Q: What does r²SCAN+rVV10 give for the etch step H(g) → H (on the site's own Si), with the surface's Si-Si (the named bond) parted, which frees SiH2(OH)2 (the first reaction of H• near the Si-Si back bond of (*Si)SiH(OH)2) on Si(111) terminated with one H per outermost Si atom (1.15 nm^2 surface supercell)?
A: The zero-point correction to the activation barrier (from the adsorbed state) is 0.05 eV, the zero-point correction to the transition-state energy (relative to the separated reactants) is 0.06 eV and the zero-point correction to the adsorption energy before reaction is 0.01 eV.

Task: estimate the r²SCAN+rVV10 result for the reaction SiH2CH3* → SiH(CH3)* + H* (decomposition of an adsorbed fragment; the group's H moves to a surface Ge atom that is three or more bonds from its site, and its Si atom bonds to a surface Ge atom that is two bonds from its site) at the two atoms of one dimer (Ge-SiH2CH3 and Ge-H) on otherwise clean 1 ML Ge/Si(001)-(2×1) (periodic surface cell, 2.36 nm²) (remark: the saddle may be that of another motion).
Answer: zero-point correction to the activation barrier -0.06 eV